orthorhombic ordered Sn₀.₅Ge₀.₅Se in Pmn2₁, ε_biax = +0.8% in the (010) plane by SCAN → mean electron mass 0.29 electron masses